First-principles data

ordered Bi2Te0.5Se2.5 [No. 8]
functional: rVV10
bulk modulus: 36 GPa

Na4Br3F [No. 221]
functional: SCAN+rVV10
remark: doubtful: the cell and its end members may not have kept one structure
energy of mixing from NaF and NaBr in the Fm-3m structure: 148.6 meV/atom

Zr5TaSi4 [P4/m]
functional: LDA
density of states within about 0.2 eV of the Fermi level: 0.613 states/eV per atom

Sr2AlO3H [I4mm], -3% biaxial strain in the (110) plane
functional: PBEsol
remark: without LO-TO splitting
highest zone-center phonon frequency: 1026 cm⁻¹

Au2In2PbSb [No. 160]
functional: SevenNet-l3i5 (machine-learned potential)
elastic constant C44: 6.00 GPa
Poisson's ratio (Hill average): 0.435
longitudinal speed of sound in a polycrystal: 2.349 km/s
transverse speed of sound in a polycrystal: 0.797 km/s
elastic Debye temperature: 90.03 K

Zr3IrCu2Zn3 [P-62m]
functional: BEEF-vdW
volume: 16.8 Å³ per atom

BaCo2F6 [P-31m], +0.8% uniaxial strain along [11-20]
functional: r²SCAN
net magnetic moment: 0.67 μB per atom

Mo3Rh [Immm]
functional: SG4
formation energy: 0.09 eV per atom

Nb3Mo4Cu [No. 139]
functional: HSE12
remark: without LO-TO splitting
highest zone-center phonon frequency: 260 cm⁻¹

CsGeSbI6 [No. 149], at 3 GPa
functional: LDA
volume: 38.7 Å³ per atom

CuSnSbTe [No. 160]
functional: MS-PBEl
calculated band gap: 0.00 eV

Zn4Mg2Se4TeS [No. 8]
functional: HSE06
calculated band gap: 1.84 eV

SnZn4Se5 [Imm2], +0.5% biaxial strain in the (001) plane
functional: r²SCAN
volume: 25.2 Å³ per atom

SrGeO2 [No. 59]
functional: r2SCAN+rVV10
formation energy: -2.28 eV per atom

ordered Mg0.875Cd0.125O [No. 166], on the lattice of Mg7ZnO8
functional: AM05
calculated smallest direct gap: 2.786 eV

rock-salt TiC, +1.5% uniaxial strain along [110], other dimensions held
functional: GFN1-xTB (tight binding)
energy relative to the unstrained cell: 3.098 meV/atom
uniaxial stress, positive in tension: 6.517 GPa